Computed values

DFT-HSE06 run on ScPt2Ge (Cmcm) finished: aggregate shear-wave velocity VS = 2.399 km s⁻¹, ΘD (elastic) = 313.7 K
PET-OMat-S (machine-learned potential) run on S3 Se1 V4 (Pm) finished: aggregate shear-wave velocity VS = 3.699 km s⁻¹, ΘD (elastic) = 504.7 K